Simulation summary

Formula; Space group; Case; Functional; Remark; Result
amorphous gallium-zinc oxide (5:1 Ga:Zn); -; "O atom (bonded to 2 Ga and 1 Zn; 3.70 Å from the defect) at an O vacancy holding one H (charge -1; as H on metal; the missing O was bonded to 2 Ga and 2 Zn; nearest metals Ga at 1.4 Å, Ga at 1.7 Å, Ga at 2.1 Å, Ga at 3.0 Å and Ga at 3.6 Å)"; LAK on r²SCAN geometries; "such values missed their lab check; a learned potential made the glass; metals trap two of the electrons, and in HSE06 such forms are almost never as stable as charge +1"; ¹⁷O NMR quadrupolar coupling parameter C_Q 5.41 MHz
the gas-phase dissociative electron attachment e⁻ + GaCl3(SMe2) → GaCl2(SMe2)⁻ + Cl; -; -; B2GP-PLYP-D3(BJ)//ωB97X-D3(BJ); not checked against measurements; thermochemical onset at 0 K 1.96 eV
zinc-blende indium phosphide; F-43m; tantalum at the indium position, defect charge +2, conc. 1E20 cm-3, temp. 300 K, relaxation-time approx., w/o free-carrier scattering; PBEsol (partly with r²SCAN force constants) + T-matrix and Boltzmann transport; "the same calculation in r2SCAN missed its lab check on dopants that give free carriers; the defect's scattering is probably a little low; from a small supercell, whose images affect the defect strongly"; "phonon frequency f_50 at 50% of the accumulated κph 0.96 THz; phonon mean-free-path threshold below which 50% of heat conduction occurs 430 nm"
reaction cyclo[CH(SiH)CHCHCHCH]* → cyclo[CH(Si)CHCHCHCH]* + H* on Si-terminated C49-TiSi2(021) (axes a < c < b); -; -; r²SCAN+rVV10//rev-vdW-DF2; the same calculation in rev-vdW-DF2 missed its lab check; activation energy from the adsorbed reactant 0.86 eV
HCl adsorbed on germanium (100)-(2×1) with one OH and one H on every dimer, the OH groups lined up on the same side of the row; -; molecularly adsorbed at 0.78 per nm²; r²SCAN+rVV10; at best metastable, as a reacted form is lower in r2SCAN+rVV10; "sum of the net atomic Bader charges over the adsorbate -0.07 e; adsorption-induced vacuum level shift 0.09 eV"
amorphous-phase InGaZnO4; -; "O atom (bonded to 2 In and 1 Ga; 3.09 Å from the defect) at an O vacancy holding one H (charge +1; as H on metal; the missing O was bonded to 3 In and 1 Zn; nearest metals Zn at 1.8 Å, In at 2.2 Å, In at 2.3 Å, In at 2.5 Å and Zn at 3.0 Å)"; r2SCAN meta-GGA; "such values missed their lab check; a learned potential made the glass"; "¹⁷O NMR quadrupolar coupling parameter C_Q 4.61 MHz; quadrupolar asymmetry 0.52"
amorphous oxide with a metal composition of In:Ga:Zn = 3:2:1; -; "O atom (of a hydroxyl; neighbours Ga at 1.88 Å (which has 5 O), In at 2.42 Å (5 O); H at 0.972 Å; 0.97 Å from the defect) at interstitial H (charge -1; as a hydroxyl; nearest metals Ga at 2.4 Å, In at 2.8 Å, In at 2.9 Å, In at 3.1 Å and Ga at 3.1 Å)"; LAK ΔSCF on r²SCAN geometries; "a learned potential made the glass; metals trap two of the electrons, and in HSE06 such forms are almost never as stable as charge +1; includes a lasting rearrangement of the glass; without the cell's charged background, about 0.2 eV higher per unit of positive charge"; EB(O 1s) − ⟨EB(O 1s, defect-free film)⟩ 1.11 eV
beta-Si3N4; P63/m; B on Si's site next to a vacancy of N, charge +1, spin 1/2, on the N site with 3 Si at a mean 1.73 Å, about Cs symmetry; DD-PBE0 on HSE06 geometries; this charge is never the stable one; "total boron spin population 0.02 electrons; total nitrogen spin population 0.34 electrons; total silicon spin population 0.64 electrons"